Calculated properties

According to DFT-HSE06, a (010)-oriented surface of triclinic C10H15CaNO9P2 (No. 2) (outermost layer 2 H (out of 3 H), subsurface O, H, H (out of 3 H), H2O2, H, C2H and C4HO4, from the bulk band edges) has an electron affinity of 2.21 eV.
According to DFT-HSE06, O$_{7}$P$_{2}$Pt (010) (P2$_{1}$/c) (terminated by half a layer of Pt over O, from the bulk band edges) has an electron affinity of 5.20 eV.
According to DFT-r2SCAN, the (01-12) surface of Mn2AlCr3Se8 (R-3m) (ending in half a plane of Mn over 2 Se and AlCr, from the bulk band edges) has an electron affinity of 4.82 eV.
At the r²SCAN+rVV10 level, C$_{14}$H$_{28}$Cu$_{2}$O$_{20}$ (011) (P$\bar{1}$) (terminated by H (out of H$_{3}$O$_{2}$) over half a layer of O, 2 H (out of H$_{4}$O), H, H$_{2}$O (out of H$_{4}$O), half a layer of O, CuO, O, H, H$_{2}$O$_{2}$ (out of H$_{3}$O$_{2}$) and H, from the bulk band edges) shows an electron affinity of 4.39 eV.
At the DFT-HSE06 level, double perovskite InO$_{6}$OsSr$_{2}$ (001) (terminated by O over 2 Sr, from the bulk band edges) shows an electron affinity of 1.23 eV.
At the DFT-HSE06 level, tetragonal BaO$_{2}$ (001) (terminated by O over Ba, from the bulk band edges) shows an electron affinity of 1.59 eV.
According to r²SCAN+rVV10, MoSe$_{4}$W (0001) (P$\bar{6}$m2) (terminated by Se over Mo, from the bulk band edges) has an electron affinity of 4.10 eV.
At the r²SCAN+rVV10 level, Cd$_{2}$Mg$_{2}$SeTe$_{3}$ (101) (C2) (terminated by Cd2Mg2SeTe3 over Cd2Mg2SeTe3, from the bulk band edges) shows an electron affinity of 3.94 eV.